Formula, Case, Method, Remark, Cu 2p3/2 core-level shift with respect to the substrate line [eV]
clean (111)-oriented Cu2O surface, "surface Cu atom (bonded to O, and to N of the adsorbate; 0.4 Å below the adsorbate-free surface's top heavy atom) beside reacted SiH2(NEt2)2 (split into C8H21N2Si (on Cu and O) and H (on Cu)), adsorbed at an areal density of 0.81/nm²", PBEsol ΔSCF on r²SCAN+rVV10 geometries, "its lab check passed, but had no case like this; another termination may be more stable; the surface is metastable, as it has a lower form; includes a rearrangement of the slab; other products may be lower; less sure for a transition metal in a compound", 0.60